DFT results

Task: estimate the r2SCAN+rVV10 result for K2SiP2 (Ibam).
Answer: lowest optical phonon frequency ω_opt(Γ) 89 cm^-1 and frequency of the highest optical mode at the Γ point (LO–TO splitting included) 496 cm^-1